Ta$_{3}$VN$_{4}$ [P$\bar{6}$m2], neutral vanadium vacancy (Vac$_{\mathrm{V}}$), 32-atom cell by r²SCAN+rVV10 (remark: doubtful: the moment doesn't fit the electron count, so bands are partly filled on this k-mesh) -> total spin moment per cell 1.306 μB, largest local spin magnetic moment μ$_{spin}$ 0.614 μB
Ca$_{6}$Sn$_{2}$O [Fm$\bar{3}$m], Sn-site Mn (Mn$_{\mathrm{Sn}}$), 1 in 8 by r2SCAN (remark: doubtful: the moment doesn't fit the electron count, so bands are partly filled on this k-mesh) -> total spin moment per cell 5.5 μB, largest local spin magnetic moment μ$_{spin}$ 5.140 μB
ordered PbS$_{0.75}$Se$_{0.25}$ [P$\bar{1}$], Se-site As (As$_{\mathrm{Se}}$), 1 in 4 by vdW-DF2 (remark: doubtful) -> total spin moment per cell 0.168 μB, largest local spin magnetic moment μ$_{spin}$ 0.032 μB
Hg$_{2}$PCl$_{2}$ [C2/m], Hg-site Cu (Cu$_{\mathrm{Hg}}$) (next to 1 Cl and 1 P), 1 in 12 by r2SCAN -> total spin moment per cell 1 μB, largest local spin magnetic moment μ$_{spin}$ 0.493 μB